Calculated properties

LAK gives Hf2W2N3 (Imm2) a density of states within about 0.2 eV of the Fermi level of 0.483 states/eV per atom.
r²SCAN gives Hf$_{2}$ZrNiSi$_{4}$ (Pmm2, no. 25) a density of states within about 0.2 eV of the Fermi level of 0.337 states/eV per atom.
r²SCAN gives In$_{5}$NAs$_{2}$Sb$_{2}$ (R3m, no. 160) a density of states within about 0.2 eV of the Fermi level of 0.136 states/eV per atom.
r²SCAN gives WNi$_{4}$Al$_{3}$ (I4/mmm, no. 139) (-2% uniaxial strain parallel to [001]) a density of states within about 0.2 eV of the Fermi level of 0.459 states/eV per atom, an energy relative to the unstrained cell of 2.198 meV/atom and a uniaxial stress, positive in tension of -3.190 GPa.
vdW-DF3-opt2 predicts that Sc$_{6}$C$_{2}$N (C2/m, no. 12) has a density of states within about 0.2 eV of the Fermi level of 0.659 states/eV per atom.
PBEsol+SOC gives TiMo4Cu (F-43m) a density of states within about 0.2 eV of the Fermi level of 1.245 states/eV per atom.
WC predicts that α-MoB$_{2}$ (P6/mmm, no. 191) has a density of states within about 0.2 eV of the Fermi level of 0.492 states/eV per atom and a mean Fermi velocity of 6.456 10⁵ m/s.
HSE12+SOC predicts that Ca$_{2}$MgAg$_{4}$Ga$_{3}$ (P$\bar{4}$m2, no. 115) has a density of states within about 0.2 eV of the Fermi level of 0.350 states/eV per atom.